Simulation summary

Task: estimate the r²SCAN+SOC result for Ga4SeTe5 (#166).
Answer: calculated electronic band gap 0.0 eV

Q: What does DFT-r2SCAN give for HfTiNbPd (#99)?
A: The mean atomic volume is 18 Å^3/atom.

Q: What does BEEF-vdW give for SrCaAu2Zn2 (#164)?
A: The mean atomic volume is 25 Å^3/atom.

Q: What does vdW-DF2 give for Sr2Au3Sn (#166)?
A: The DOS near EF (about ±0.2 eV) is 0.456 states/eV per atom.

Task: estimate the MS-B86bl result for WHfS4 (#187) (remark: doubtful: it includes the strain energy of another functional's geometry).
Answer: ΔHf -0.9 eV/atom

Task: estimate the SevenNet-l3i5 (machine-learned potential) result for BaSrAg4Ge2Si2 (#38) (under biaxial strain of +3% in the (001) plane) (remark: without LO-TO splitting).
Answer: top zone-centre optical mode 321 cm-1

Q: What does DFT-PBEsol give for Ta2NbRh9 (#164)?
A: The frequency of the lowest Γ-point optical mode (negative values denote imaginary frequencies) is 100.9 cm-1.

Task: estimate the HSEsol result for Mn2CoSn3 (#65).
Answer: DOS near EF (about ±0.2 eV) 0.342 states/eV per atom, spin polarisation of the electronic states near the Fermi level -9.37 % and largest single-site spin moment (m_max) 3.997 μ_B